{"compound": "PdCu2Zn2", "space_group": "R-3m, rhombohedral", "method": "HSE06", "bulk modulus [GPa]": 122}
{"compound": "Mg2AgAlTe4", "space_group": "I-42m, tetragonal", "system": "-1.5% biaxial strain in the (100) plane", "method": "BEEF-vdW", "cell volume per atom [A^3/atom]": 33.1}
{"compound": "Ru2CoAl4", "space_group": "P4/mmm", "method": "GGA-PBEsol", "remark": "without LO-TO splitting", "highest-frequency Γ mode without LO–TO splitting [cm-1]": 377}
{"compound": "AuTaF6", "space_group": "R-3, rhombohedral", "method": "rSCAN", "remark": "doubtful: it includes the strain energy of another functional's geometry", "formation enthalpy [eV/atom]": -2.70}
{"compound": "Mn3FeSn2F12", "space_group": "C2, monoclinic", "method": "HSE06", "cell volume per atom [A^3/atom]": 15.3}
{"compound": "MoCoFe2", "space_group": "P4/mmm, tetragonal", "method": "PBEsol+SOC", "net magnetic moment μ [Bohr magnetons per atom]": 0.24}
{"compound": "Ag2B2S2TeSe", "space_group": "C2, monoclinic", "method": "rev-vdW-DF2", "me* [m0]": 0.36}
{"compound": "Ag3BiSe4", "space_group": "Pc, monoclinic", "method": "vdW-DF3-opt2", "remark": "doubtful: it includes the strain energy of another functional's geometry", "formation enthalpy [eV/atom]": 0.00}
{"compound": "InBiO2", "space_group": "C2/c, monoclinic", "method": "r²SCAN", "electronic density of states near the Fermi level (within about 0.2 eV) [states/eV per atom]": 0.131}
{"compound": "Sc2AsSb", "space_group": "R-3m", "method": "LDA", "theoretical VBM–CBM gap [eV]": 0.00}
{"compound": "ordered In0.2Ga0.8Sb", "space_group": "Cm, monoclinic", "method": "LDA", "remark": "doubtful: it includes the strain energy of another functional's geometry", "formation enthalpy [eV/atom]": -0.11}
{"compound": "Y3ZrIr2Rh2", "space_group": "P4mm, tetragonal", "method": "vdW-DF-C09", "theoretical VBM–CBM gap [eV]": 0.00}